Simulation summary

r²SCAN gives PtNiZr4Ge2Si2 in Cm, no. 8 a heat of formation of -0.98 eV atom⁻¹.

LDA gives Ca2Cu2PAs in P-6m2 a heat of formation of -0.90 eV atom⁻¹.

BEEF-vdW predicts that AlCr3 in Pm-3n, no. 223 has a heat of formation of -0.07 eV atom⁻¹.

HSE06+D3(BJ) predicts that C16H20S2 in P-1 (remark: doubtful: the cell isn't fully relaxed) has a heat of formation of -0.10 eV atom⁻¹.